DFT results

monoclinic AlNF [#12] / AFQMC / atomisation energy per atom 4.173 eV/atom
β-quartz silica / AFQMC / atomisation energy per atom 6.454 eV/atom [measured: cohesive energy 1859 kJ/mol (β-quartz, 873 K, enthalpy of atomisation from thermochemical data)]
beta-quartz germanium dioxide [#180] / AFQMC / atomisation energy per atom 4.906 eV/atom [measured: GeO2 (phase not stated): cohesive energy 340.9 kcal/mol (atomization energy per formula unit)]
orthorhombic bromosilane (SiH₃Br) [#36] / AFQMC / atomisation energy per atom 2.913 eV/atom
trigonal SrBa₂As₂ [#164] / AFQMC / atomisation energy per atom 3.428 eV/atom
monoclinic chlorine (Cl) [#12] / AFQMC / atomisation energy per atom 1.474 eV/atom [measured: Cl2 (solid, Cmce): cohesive energy 1.39 eV per atom (at melting point, not 0 K)]
triclinic BSeS [#2] / AFQMC / atomisation energy per atom 4.163 eV/atom
tetragonal CaB₂Se₄ [#87] / AFQMC / atomisation energy per atom 4.200 eV/atom
CaSF [C2/m] / AFQMC / atomisation energy per atom 4.648 eV/atom
tetragonal silver gallium selenide (AgGaSe₂) [#115] / AFQMC / atomisation energy per atom 3.259 eV/atom [measured: AgGaSe2 (I-42d): cohesive energy 3.651 eV per atom (mass spectrometry)]
orthorhombic aluminum nitride (AlN) [#42] / AFQMC / atomisation energy per atom 5.309 eV/atom [measured: AlN (P63mc): cohesive energy 263.6 kcal/mol]
monoclinic ZnGa₂SnN₄ [#6] / AFQMC / atomisation energy per atom 4.123 eV/atom
NaNCO [R3m] / AFQMC / atomisation energy per atom 5.084 eV/atom
LiNCO [R3m] / AFQMC / atomisation energy per atom 5.231 eV/atom